Simulation summary

Fe3MnBa8S16 (space group #6) | r²SCAN+rVV10 | shear modulus: 20 GPa | Young's modulus: 52 GPa
Ga2TiO5 (space group Pnma) | r2SCAN | bulk modulus: 196 GPa
CuPt2O3 (space group Ama2) | r2SCAN | largest atomic moment: 0.58 μB | magnetisation: 0.00 T | lead of parallel spins over the best other order: -16 meV per magnetic atom
RhAlO3 (space group #148) | r2SCAN | formation energy: -2.02 eV/atom
ordered KTa0.5Nb0.5O3 (space group #99) | the study of doping limits (r²SCAN, against HSE06's band edges) | p-type doping limit above the valence-band top: 0.96 eV | n-type doping limit below the conduction-band bottom: -1.23 eV
ZrTiGe2 (space group Pmn21) | r²SCAN+rVV10 | density: 6.85 g/cm³ | energy above competing phases: 91 meV/atom | cohesive energy: 5.52 eV/atom | states at Fermi level: 0.20 per eV per atom
GaNi2Ca (space group #51) | r2SCAN | volume: 16.5 Å³/atom
MoTeO6 (space group #148) | r²SCAN+U | shear modulus: 105 GPa | Young's modulus: 218 GPa